* monoclinic Sn3Se2Te [C2/c, #15]: r2SCAN density 6.143 g/cm³, mean distance to the nearest neighbour 2.992 Å, lattice constant a 7.474 Å, lattice constant b 13.11 Å, lattice constant c 7.522 Å, β of the conventional cell 109.7 °
* ScSbO4 [C2/m]: PBEsol formation energy -2.32 eV/atom
* tetragonal TiMnPt2 [I4/mmm, #139]: PBEsol formation energy -0.70 eV/atom
* tetragonal La4Pd2Zn2BC [I4/mmm, #139], -1.2% strain applied along the [100] axis: PBEsol (remark: without LO-TO splitting) highest zone-center phonon frequency 802 cm-1
* orthorhombic Mg2CdZnTe4 [Amm2, #38]: PET-OMAD-S (machine-learned potential) (remark: without LO-TO splitting) highest zone-center phonon frequency 261 cm-1
* monoclinic KAuI2 [C2/m, #12]: B1WC (remark: without LO-TO splitting) highest zone-center phonon frequency 205 cm-1
* CsCaCl3 [P4/mbm]: PET-OMAD-S (machine-learned potential) volume 30.5 Å³/atom
* orthorhombic Ga2AlAs3 [Cmc21, #36]: PBEsol (remark: doubtful) static dielectric constant 13.7
* ScTi5 [P-62m]: OFR2 density of states within about 0.2 eV of the Fermi level 0.951 states/eV per atom
* rhombohedral YZnAsS [R-3m, #166]: PET-OMAD-S+D3(BJ) (machine-learned potential) elastic constant C44 31.89 GPa, Poisson's ratio (Hill average) 0.334
* Ba2ScZrO6 [Fm-3m]: SevenNet-l3i5 (machine-learned potential) longitudinal speed of sound in a polycrystal 6.277 km/s, transverse speed of sound in a polycrystal 3.409 km/s, elastic Debye temperature 457.3 K
* rhombohedral SrIrF6 [R-3, #148]: r2SCAN (remark: doubtful: it relaxed to a cell whose proportions differ from the given one's by over 8%) shear modulus (Hill average) 5.74 GPa, Young's modulus (Hill average) 15.05 GPa, elastic constant C11 17.42 GPa, elastic constant C12 6.65 GPa, elastic constant C13 11.68 GPa, elastic constant C33 34.54 GPa
* monoclinic Ta2CrMn2Re [C2/m, #12]: BLYP net magnetic moment 0.43 μB/atom
* cubic BaAgZn2 [Fm-3m, #225]: PBEsol (remark: doubtful: the cell is unstable against strain in DFT) elastic constant C11 49.07 GPa, elastic constant C12 39.67 GPa, elastic constant C44 -38.26 GPa
* tetragonal Cs2PtH4 [I4/mmm, #139]: DD-PBE0 calculated smallest direct gap 5.103 eV
* La2CuAl3 [Cm]: r2SCAN+SOC density of states within about 0.2 eV of the Fermi level 0.414 states/eV per atom
* Co7Ge [Fm-3m]: PBEsol net magnetic moment 1.18 μB/atom
* rhombohedral KAgF6 [R-3m, #166], at p = 4.5 GPa: LDA calculated smallest direct gap 1.402 eV
* monoclinic SrO2 [C2/c, #15], (001)-plane biaxial strain: -1.5%: DD-RSH-CAM calculated smallest direct gap 7.762 eV
* TaMoSi2 [Pmm2]: PET-MAD-S 1.6 (machine-learned potential) (remark: doubtful: it relaxed to a cell whose proportions differ from the given one's by over 8%) lowest optical phonon at the zone centre (negative if imaginary) 140.3 cm⁻¹
* ScZrN2 [P4/mmm], -1% uniaxial strain along [110]: r2SCAN lowest optical phonon at the zone centre (negative if imaginary) 242.3 cm⁻¹
* orthorhombic TiV2TaSi4 [Pmm2, #25]: vdW-DF2 density of states within about 0.2 eV of the Fermi level 0.602 states/eV per atom
* AlSc4InN6 [P3m1]: PET-OMAD-S (machine-learned potential) formation energy -1.55 eV/atom
* tetragonal Mn2OSe [I-42d, #122]: HSE06 (remark: not the ground state) calculated band gap 1.00 eV